HCN* dissociation to CN* + H* at the (111) surface of iridium
functional: optB88-vdW//rev-vdW-DF2
remark: the same calculation in rev-vdW-DF2 missed its lab check
activation energy from the adsorbed reactant: 1.10 eV
transition-state energy referenced to the vapor-phase reactant: -0.18 eV

bond-breaking step MoCl₅* → MoCl₄* + Cl* on chlorine-precovered molybdenum (110), 5.3 Cl nm⁻², slab area 1.12 × 10⁻¹⁴ cm² per cell
functional: RPBE//rev-vdW-DF2
remark: the layer rearranges into a higher form than its reference, and a lower one may exist; it may split as it lands; the barrier may be too low, as DFT didn't follow the whole path
activation energy from the adsorbed reactant: 0.36 eV
reverse reaction barrier with respect to separately adsorbed products: 1.30 eV

reaction Rh(C2H4)2(Cp)* → Rh(C2H4)(Cp)* + C2H4* on Rh(111) precovered with 5.1 H per nm², slab area 1.57 × 10⁻¹⁴ cm² per cell
functional: RPBE//rev-vdW-DF2
remark: a lower path, on which other bonds change too, may exist; only an estimate, as no saddle converged; the reactant is unbound in this method, so this means little
activation energy from the adsorbed reactant: 0.92 eV

dissociation of adsorbed H₂ into 2 H adatoms on Ru(0001) with CH₂CHCHCH₂ preadsorbed at 2.0 nm⁻², slab area 1.02 × 10⁻¹⁴ cm² per cell
functional: optB88-vdW//rev-vdW-DF2
remark: the same calculation in rev-vdW-DF2 missed its lab check on clean surfaces' barriers; an adsorbed state may be short-lived
activation energy from the adsorbed reactant: 0.05 eV

the reaction SiBrI2* → SiI2* + Br* on Si/Ti-terminated C54-TiSi2(131) (axes a < b < c)
functional: rev-vdW-DF2
remark: this method missed its lab check
activation energy from the adsorbed reactant: 0.15 eV

reaction Al(N(CH3)2)Cl* → Al(N(CH3)2)* + Cl* on Al-terminated θ-CuAl2(001)
functional: r2SCAN+rVV10//rev-vdW-DF2
remark: the same calculation in rev-vdW-DF2 missed its lab check; the surface itself rearranges
activation energy from the adsorbed reactant: 0.82 eV

cyclo[C(CHCH₃)CHCHCHCH]* → cyclo[C(CHCH₃)CCHCHCH]* + H* on Ni/Si-terminated NiSi(111)
functional: RPBE//rev-vdW-DF2
remark: the surface itself rearranges
activation energy from the adsorbed reactant: 1.85 eV
transition-state energy referenced to the vapor-phase reactant: 0.89 eV

Ta(NH₃)Br* → TaBr* + NH₃* on the N-terminated ε-TaN(10-11) surface
functional: RPBE//rev-vdW-DF2
remark: the barrier may be too low, as DFT didn't follow the whole path; the saddle is mainly another motion than the bond's breaking
activation energy from the adsorbed reactant: 0.41 eV

the reaction CH3C* → CH2C* + H* on Si-terminated tetragonal MoSi2(112)
functional: RPBE//rev-vdW-DF2
activation energy from the adsorbed reactant: 1.36 eV

AlCl₄(a) → AlCl₃(a) + Cl(a) on NiAl(110)-Al/Ni
functional: optB88-vdW//rev-vdW-DF2
remark: the same calculation in rev-vdW-DF2 missed its lab check
activation energy from the adsorbed reactant: 0.84 eV

splitting of Ta(CH₃)₂Cl* into Ta(CH₃)Cl* and CH₃* on the TaSi₂(10-12) surface with silicon as the outermost layer
functional: optB88-vdW//rev-vdW-DF2
remark: the same calculation in rev-vdW-DF2 missed its lab check; the surface itself rearranges
activation energy from the adsorbed reactant: 0.57 eV

MoOBr₄* → MoBr₄* + O* on the Mo/N-terminated β-Mo₂N(001) surface
functional: optB88-vdW//rev-vdW-DF2
remark: the same calculation in rev-vdW-DF2 missed its lab check; the path may rise further; a much lower path may exist; only an estimate, as no saddle converged; further bonds break past the saddle
activation energy from the adsorbed reactant: 1.40 eV
transition-state energy referenced to the vapor-phase reactant: -5.08 eV